Simulation summary

The etch step Cl2(g) → Cl (on the site's neighbour Si) + Cl (on the site's own Si), with the surface's Si-Si parted (the first reaction of Cl2 near the Si-Si back bond of (*Si)(*SiH)2SiH) on H-terminated Si(110) (one H per surface Si atom) (1.25 nm² cell) was studied in rev-vdW-DF2//r²SCAN+rVV10 (remark: not checked against measurements), where its pre-reaction adsorption energy (negative = favorable) equals -0.24 eV and its ΔE_rxn from isolated reactants to product equals -2.37 eV. Within r²SCAN+rVV10, the reaction O-TiBr3* + H2O → O-TiBr2(OH)* + HBr (co-reactant's ligand exchange; following O-H* + TiBr4 → O-TiBr3* + HBr; the grafted Ti is bonded to one O of the surface) on α-cristobalite SiO2(101) with 4.9 single silanols per nm² (1.63 nm² cell) (remark: not checked against measurements) is found to have an adsorption energy prior to reaction (negative values indicate binding) of -1.07 eV, a ΔE from infinitely separated reactants to infinitely separated products of 0.02 eV, a ΔE_rxn from separated reactants to products still adsorbed on the surface of -0.39 eV and an E_des of the gas-phase product of 0.41 eV. Within r²SCAN+rVV10, the etch step Cl(g) → Cl (on its neighbour Si), with none of the surface's bonds parted (the first reaction of Cl• near the Si-Si back bond of (*GeCl)(*Si)2SiCl) on Si0.5Ge0.5(100)-(2×1), with one Cl on each dimer atom (near the site: one Si atom starts bonded to Si at 2.35, Ge at 2.38, Ge at 2.40, Ge at 2.40 Å, 1.22 nm² cell) (remark: not checked against measurements; one random arrangement of the alloy; without the halogen atom's spin-orbit coupling) is found to have a pre-reaction adsorption energy, negative for a bound state of -0.32 eV. Within HSE06-D3(BJ)//r²SCAN+rVV10, the reaction Zn(C2H5)2(g) → ZnC2H5* + C2H5* (dissociative adsorption; ZnC2H5 goes to the In rest atom and C2H5 to the In adatom) at an adatom and the nearest rest atom (bare In and bare In) on clean InN(0001) 2x2, In adatom model (1.30 nm² cell) (remark: not checked against measurements; an electron probably moves on adsorption; its electronic state is in doubt; the surface has already gained unpaired spins) is found to have an adsorption energy prior to reaction, negative for binding of -1.34 eV. Within rev-vdW-DF2//r²SCAN+rVV10, the reaction O-H* + SiCl4 → O-SiCl3* + HCl (first ligand exchange) on Ge(100)-(2×1), with one OH and one H on each dimer, and every OH on the same side of the row (1.28 nm² cell) (remark: not checked against measurements) is found to have an adsorption energy prior to reaction, negative for binding of -0.49 eV, a reaction energy after desorption of the gaseous product, relative to the separated reactants of -0.53 eV, a reaction energy to the adsorbed product state, referenced to the separated reactants, before desorption of -0.88 eV and a desorption energy of the gas-phase product of 0.35 eV. The etch step CH2F2(g) → CH2F (on 1 P) + F (on 1 In) (CH2F2 breaking its C-F bond) on InP(110) at zero adsorbate coverage (1.47 nm² cell) was studied in rev-vdW-DF2//r²SCAN+rVV10 (remark: not checked against measurements), where its pre-reaction adsorption energy, negative for a bound state equals -0.30 eV and its reaction energy referenced to the separated reactants equals -0.99 eV. The etch step *HfF3 + HF(g) → *HfF3-F + H (on 1 OH), where F is shared with Hf (HF splitting its H-F bond; once the site has reacted with 3 HF) on bare monoclinic HfO2(001) (1.06 nm² cell) was studied in rev-vdW-DF2//r²SCAN+rVV10 (remark: not checked against measurements; the surface is metastable, as it has a lower form), where its pre-reaction adsorption energy, negative for a bound state equals -0.61 eV and its reaction energy referenced to the separated reactants equals -1.19 eV. The reaction SiH2Cl2(g) → SiH2Cl* + Cl* (dissociative adsorption; SiH2Cl goes to the Ge atom and Cl to the B atom) at the two atoms of one dimer (bare Ge and bare B) on otherwise H-covered Ge(001)-2×1 (2.56 nm² cell) was studied in RPBE//r²SCAN+rVV10 (remark: not checked against measurements), where its adsorption energy prior to reaction, negative for binding equals 0.36 eV.